triclinic C4H16B5NO11 [P1] was studied in r2SCAN+D3(BJ) (remark: doubtful: the cell isn't fully relaxed), where its calculated smallest direct gap equals 6.127 eV.
orthorhombic sulfur(VI) oxide (SO3) [Ama2] was studied in DFT-LDA, where its calculated smallest direct gap equals 5.056 eV.
Within HSE06 hybrid DFT, orthorhombic Ba2F12HfZr [C222] (+1.5% biaxial strain in the (100) plane) is found to have a calculated smallest direct gap of 8.742 eV, a ΔE vs. the undeformed cell of 2.966 meV/atom and an average in-plane normal stress (+ tensile, − compressive) of 2.534 GPa.
Within DFT-LDA, tetragonal AlLuSe4Zn [I-4] is found to have a calculated smallest direct gap of 2.376 eV.